Computed values

cotunnite HfO₂ [No. 62] by r2SCANh => calculated bandgap 4.78 eV; vs experiment: HfO2 (phase not stated): band gap = 5.8 eV
Pt3Pd5 [R-3m] by HLE17 => electronic density of states near the Fermi level (within about 0.4 eV) 1.619 states/eV per atom
SnSi3CGe3 [Amm2], (010) surface, 16.5 Å film by PBEsol (remark: doubtful: the cells may differ in a second way, such as a distortion that only some of them made, so their differences needn't come from the stated change) => electronic density of states near the Fermi level (within about 0.2 eV) 0.287 states/eV per atom
ScHfIr2 [I4/mmm], (100) surface, 8.8 Å film by r2SCAN (remark: doubtful) => electronic density of states near the Fermi level (within about 0.2 eV) 0.583 states/eV per atom
Ti4NbC4 [I4/m], Si substituting for C, 1 in 16 by r2SCAN => electronic density of states near the Fermi level (within about 0.4 eV) 0.370 states/eV per atom
rhombohedral Th₃Pt₄ [No. 148], neutral platinum vacancy (V(Pt)) (site 2 of 3), 28 atoms per supercell by HSE06 => electronic density of states near the Fermi level (within about 0.4 eV) 0.532 states/eV per atom
orthorhombic Sc₃Ga₂N₅ [No. 71] by r2SCAN+D3(BJ) => calculated direct gap Eg,dir 1.477 eV
BiVO4 [Pbcn] by HISS => calculated bandgap 4.45 eV
FeCo7 [P-6m2], (11-20) surface, 6.1 Å film by PBEsol => electronic density of states near the Fermi level (within about 0.2 eV) 0.983 states/eV per atom, spin polarisation of the electronic states near the Fermi level -64.58 %, max. atomic spin moment ms 2.905 μB
(010)-oriented orthorhombic Ta₅W surface [No. 65], 20.8 Å thick film by r2SCAN => nearest-neighbor distance averaged over all atoms 2.788 angstrom, height difference between the highest and lowest nuclei in the film 18.50 angstrom, minimum nearest-neighbour distance 2.733 angstrom
AgAl [Fmm2], Pb substituting for Ag (site 2 of 4), 1 in 12 by PBEsol (remark: doubtful: it relaxed to a cell whose proportions differ from the given one's by over 8%) => energy of substitution 1.27 eV
(100)-oriented tetragonal Pd₇BiTe₂ surface [No. 139], 8.7 Å thick film by HSE06 => work function 4.67 eV